First-principles data

[LDA] Au4Ti in I4/m (remark: doubtful: the average over energy may be far from the value at the Fermi level itself, and can even change the other way): N(E) within ~0.2 eV of E_F = 0.691 states/eV per atom
[TASK] ordered CdSiAs0.5Sb1.5 in C2: average electron effective mass = 0.08 m_0